DFT results

TaNbP2 (Imm2)
functional: GGA-PBE
V/N: 16.0 Å³ per atom

Fe2PdZn (P4/mmm)
functional: GGA-PBEsol
remark: not the ground state
V/N: 12.9 Å³ per atom